Within SCAN0, VY$_{2}$AsO$_{8}$ (I-4m2) (remark: doubtful: it includes the strain energy of another functional's geometry) is found to have a formation energy referenced to the I41/amd phases of YVO$_{4}$ and YAsO$_{4}$ of -0.140 meV atom⁻¹.